Calculated properties

compound  case  method  remark  result
α-cristobalite SiO2(101) with 4.9 single silanols per nm²  reaction O-H* + SiHCl3 → O-SiHCl2* + HCl (first ligand exchange), 1.63 nm² cell  transition-state theory on HSE06-D3(BJ)//r2SCAN+rVV10  r2SCAN+rVV10 missed its lab check on barriers  log10 of the rate constant of crossing the barrier in s⁻¹ (from the adsorbed state, 300 °C) 4.6; log10 of the rate constant of crossing the barrier in s⁻¹ (from the adsorbed state, 400 °C) 5.6
otherwise Cl-covered Si(001)-2×1  reaction C2H4(g) → C2H4* (addition to dangling bonds; one C atom bonds to each site) at the two atoms of one dimer (bare Ge and bare Ge), 2.36 nm² cell  transition-state theory on ωB97M-V//r2SCAN+rVV10  r2SCAN+rVV10 missed its lab check on barriers  log10 of the rate constant of crossing the barrier in s⁻¹ (from the adsorbed state, 800 °C) 10.1; log10 of the rate constant of crossing the barrier in s⁻¹ (from the adsorbed state, 1000 °C) 10.4
bare GaAs(001)-β2(2×4)  reaction Ga(C2H5)3(g) → Ga(C2H5)2* + C2H5* (dissociative adsorption) at the two atoms of one dimer (bare As and bare As), one of the top dimers, in-plane cell area 2.55 nm²  transition-state theory on rev-vdW-DF2//r2SCAN+rVV10  r2SCAN+rVV10 missed its lab check on barriers  log10 of the rate constant of crossing the barrier in s⁻¹ (from the adsorbed state, 400 °C) 4.3; log10 of the rate constant of crossing the barrier in s⁻¹ (from the adsorbed state, 550 °C) 5.8; log10 of the rate constant of crossing the barrier in s⁻¹ (from the adsorbed state, 700 °C) 6.9
bare Si(001)(2×1) in a four-dimer periodic model  reaction Si2H6(g) → SiH3* + SiH3* (dissociative adsorption; the two halves go to facing atoms of two dimer rows) at whichever two nearby dimer atoms give the lowest path (bare Si and bare Si), surface supercell of 1.18 nm²  transition-state theory on r2SCAN+rVV10  this method missed its lab check on barriers; a spin crossing wasn't calculated; a state with two lone dangling bonds may have a lower, spin-polarized form  log10 of the rate constant of crossing the barrier in s⁻¹ (from the adsorbed state, 800 °C) 10.2; log10 of the rate constant of crossing the barrier in s⁻¹ (from the adsorbed state, 1000 °C) 10.5
hydroxylated α-Al2O3(0001) with 15.3 bridging OH/nm²  reaction O-H* + Al(OiPr)3 → O-Al(OiPr)2* + iPrOH (first ligand exchange), surface supercell of 1.37 nm²  transition-state theory on ωB97M-V//r2SCAN+rVV10  r2SCAN+rVV10 missed its lab check on barriers; the products lie above the transition state  log10 of the rate constant of crossing the barrier in s⁻¹ (from the adsorbed state, 100 °C) 8.0; log10 of the rate constant of crossing the barrier in s⁻¹ (from the adsorbed state, 200 °C) 9.1; log10 of the rate constant of crossing the barrier in s⁻¹ (from the adsorbed state, 300 °C) 9.7; log10 of the rate constant of crossing the barrier in s⁻¹ (from the adsorbed state, 400 °C) 10.2
hydroxylated β-Ga2O3(010), with 5.8 terminal OH and 5.8 bridging OH per nm²  reaction OH* + aniline → NHPh* + H2O (surface group's replacement), 1.37 nm² cell  transition-state theory on ωB97M-V//r2SCAN+rVV10  not checked against measurements; a higher saddle may lie on the way; the barrier may be largely the molecule's release from another site; the products lie above the transition state  log10 of the rate constant of crossing the barrier in s⁻¹ (from the adsorbed state, 100 °C) -0.5; log10 of the rate constant of crossing the barrier in s⁻¹ (from the adsorbed state, 200 °C) 2.3; log10 of the rate constant of crossing the barrier in s⁻¹ (from the adsorbed state, 300 °C) 4.2; log10 of the rate constant of crossing the barrier in s⁻¹ (from the adsorbed state, 400 °C) 5.5
clean silicon (001) 2×1 surface with one antimony atom just beneath the site  reaction GeH4(g) → GeH3* + H* (dissociative adsorption) at the two atoms of one dimer (bare Si and bare Si), surface supercell of 2.36 nm²  transition-state theory on r2SCAN+rVV10  this method missed its lab check on barriers; a barrierless path may exist  log10 of the rate constant of crossing the barrier in s⁻¹ (from the adsorbed state, 800 °C) 10.4; log10 of the rate constant of crossing the barrier in s⁻¹ (from the adsorbed state, 1000 °C) 10.7
hydroxylated MgO(111) with 13.1 μ-OH per nm²  reaction O-H* + MoO2Cl2 → O-MoO2Cl* + HCl (first ligand exchange), surface supercell of 0.91 nm²  transition-state theory on ωB97M-V//r2SCAN+rVV10  r2SCAN+rVV10 missed its lab check on barriers  log10 of the rate constant of crossing the barrier in s⁻¹ (from the adsorbed state, 100 °C) 8.8; log10 of the rate constant of crossing the barrier in s⁻¹ (from the adsorbed state, 200 °C) 9.6; log10 of the rate constant of crossing the barrier in s⁻¹ (from the adsorbed state, 300 °C) 10.1; log10 of the rate constant of crossing the barrier in s⁻¹ (from the adsorbed state, 400 °C) 10.5
Pt(111) with 0.9 F per nm² on its terrace  etch step *PtF4 + *F → PtF5(g) (the Pt is an adatom, and takes F from the terrace), 1.07 nm² cell  transition-state theory on r2SCAN+rVV10  not checked against measurements; its electronic state is in doubt; the products lie above the transition state  log10 of the rate constant of crossing the barrier in s⁻¹ (from the start of the path, 25 °C) -4.9; log10 of the rate constant of crossing the barrier in s⁻¹ (from the start of the path, 250 °C) 2.5; log10 of the rate constant of crossing the barrier in s⁻¹ (from the start of the path, 600 °C) 6.4
otherwise adsorbate-free Ge(001)-2×1 at +1.5% in-plane strain  reaction Cl* + H* → HCl(g) (recombinative desorption) at the two atoms of one dimer (Ge-Cl and Ge-H), surface supercell of 2.64 nm²  transition-state theory on r2SCAN+rVV10  this method missed its lab check on barriers; the products lie above the transition state  log10 of the rate constant of crossing the barrier in s⁻¹ (300 °C) -0.9; log10 of the rate constant of crossing the barrier in s⁻¹ (400 °C) 1.2; log10 of the rate constant of crossing the barrier in s⁻¹ (500 °C) 2.7
AlN(10-10) with NH2 on every surface Al and H on every surface N, one per atom  reaction N-H* + MgCp2 → N-Mg(C5H5)* + CpH (first ligand exchange), surface supercell of 0.93 nm²  transition-state theory on HSE06-D3(BJ)//r2SCAN+rVV10  r2SCAN+rVV10 missed its lab check on barriers; a higher saddle may lie on the way; the products lie above the transition state  log10 of the rate constant of crossing the barrier in s⁻¹ (from the adsorbed state, 100 °C) -0.2; log10 of the rate constant of crossing the barrier in s⁻¹ (from the adsorbed state, 200 °C) 2.6; log10 of the rate constant of crossing the barrier in s⁻¹ (from the adsorbed state, 300 °C) 4.4; log10 of the rate constant of crossing the barrier in s⁻¹ (from the adsorbed state, 400 °C) 5.7
amorphous InGaZnO4 with a surface OH concentration of 6.9 per nm²  reaction O-H* + O-ZnEt* → (O)2Zn* + C2H6 (later ligand exchange; following O-H* + ZnEt2 → O-ZnEt* + C2H6; the grafted Zn is bonded to two O of the surface), surface supercell of 1.16 nm²  transition-state theory on RPBE//r2SCAN+rVV10  r2SCAN+rVV10 missed its lab check on barriers; a higher saddle may lie on the way; may be largely strain; one patch of a glass that a learned potential made  log10 of the rate constant of crossing the barrier in s⁻¹ (100 °C) -9.2; log10 of the rate constant of crossing the barrier in s⁻¹ (200 °C) -4.6; log10 of the rate constant of crossing the barrier in s⁻¹ (300 °C) -1.6; log10 of the rate constant of crossing the barrier in s⁻¹ (400 °C) 0.5